First-principles data

compound; space group; theory; result
Mn4Co8Al2SnSi; C2/m, No. 12; PBEsol; "theoretical density 8.077 g/cm³; mean nearest-neighbour distance 2.400 Å; cell length a 13.31 Å; b 4.003 Å; unit-cell parameter c 6.981 Å; conventional unit cell angle β 99.64 degrees"
NbWCo4; F-43m; r2SCAN; "theoretical density 11.21 g/cm³; mean nearest-neighbour distance 2.513 Å; mean Nb–neighbor distance (16 nearest neighbors) 2.818 Å; mean W–neighbor distance (16 nearest neighbors) 2.818 Å"
K2Zn2ScInCl12; C2, No. 5; HSE06; "theoretical density 2.583 g/cm³; mean nearest-neighbour distance 2.559 Å; cell length a 15.43 Å; b 11.24 Å; unit-cell parameter c 6.488 Å; conventional unit cell angle β 114.9 degrees"
W2Pt6CuAg3; I4mm, No. 107; r2SCAN; "theoretical density 17.16 g/cm³; mean nearest-neighbour distance 2.732 Å; cell length a 3.963 Å; unit-cell parameter c 23.73 Å; mean Cu–neighbor distance (12 nearest neighbors) 2.792 Å; mean Ag–neighbor distance (12 nearest neighbors) 2.840 Å"
Ag2Ga4As2SeS3; C2, No. 5; PBEsol; "theoretical density 5.126 g/cm³; mean nearest-neighbour distance 2.383 Å; cell length a 5.508 Å; b 17.50 Å; unit-cell parameter c 5.509 Å; conventional unit cell angle β 90.55 degrees"
NiPdSi2; P4mm, No. 99; r2SCAN; "theoretical density 7.169 g/cm³; mean nearest-neighbour distance 2.354 Å; mean Ni–neighbor distance (10 nearest neighbors) 2.579 Å; mean Pd–neighbor distance (10 nearest neighbors) 2.605 Å"
HfPtAl; P-62m, No. 189; r2SCAN; theoretical density 12.79 g/cm³
RbPt2S3; R-3m, No. 166; HSE06; "theoretical density 6.420 g/cm³; mean nearest-neighbour distance 2.528 Å; cell length a 7.082 Å; unit-cell parameter c 20.43 Å; mean S–neighbor distance (3 nearest neighbors) 2.349 Å"
Al5InGa2Te4Se4; Pm; HSE06+D3; "theoretical density 4.377 g/cm³; mean nearest-neighbour distance 2.553 Å; cell length a 6.817 Å; b 3.941 Å; unit-cell parameter c 17.31 Å; conventional unit cell angle β 97.46 degrees"
InAl3GaP3As2; Cm, No. 8; HSE06; "theoretical density 3.776 g/cm³; mean nearest-neighbour distance 2.397 Å; cell length a 20.68 Å; b 3.981 Å; unit-cell parameter c 5.644 Å; conventional unit cell angle β 105.8 degrees"
HfZr3Re8; P3m1; r2SCAN; "theoretical density 15.56 g/cm³; mean nearest-neighbour distance 2.741 Å; cell length a 5.265 Å; unit-cell parameter c 8.632 Å; mean Hf–neighbor distance (16 nearest neighbors) 3.118 Å; mean Zr–neighbor distance (16 nearest neighbors) 3.122 Å"
Co2NiPd5; P2/m; PBEsol; "theoretical density 11.14 g/cm³; mean nearest-neighbour distance 2.592 Å; cell length a 4.604 Å; b 2.676 Å; unit-cell parameter c 8.723 Å; conventional unit cell angle β 100.5 degrees"